We ran LAK on r2SCAN geometries on an O atom (bonded to 2 In and 1 Ga; 3.14 Å from the defect) at an O vacancy holding one H (charge -1; as H on metal; the missing O was bonded to 1 In, 1 Ga and 1 Zn; nearest metals In at 2.0 Å, Zn at 2.0 Å, Ga at 2.0 Å, Ga at 3.0 Å and Zn at 3.7 Å) in low-density a-InGaZnO4 (ρ = 4.75 g/cm³) (remark: such values missed their lab check; a learned potential made the glass; it may ionize in a larger cell; metals trap two of the electrons, and in HSE06 such forms are almost never as stable as charge +1) and found that its oxygen-17 quadrupolar coupling C_Q is -4.96 MHz.